First-principles data

Crystal & Space group & Case & Theory & Remark & Net spin moment of the cell [μB] & Largest spin moment on one atom [μB] \\
\hline
Ag2MnSnS4 & I-4 & Ga substituting for Sn, 1 in 4 & PBEsol & doubtful & 0.004 & 3.839 \\